crystal & symmetry & method & DMC correction to the cohesive energy [eV/atom] \\
\hline
antifluorite beryllium carbide & - & diffusion Monte Carlo on cohesion (with LDA's fixed nodes, against r2SCAN+rVV10) & -0.39 \\
B4As3S4 & P-3 & diffusion Monte Carlo on cohesion (with LDA's fixed nodes, against r2SCAN+rVV10) & -0.20 \\